Simulation summary

Formula & Case & Method & WF [eV] \\
\hline
antifluorite Rh₂P & (110) surface & GGA-PBE & 4.78 \\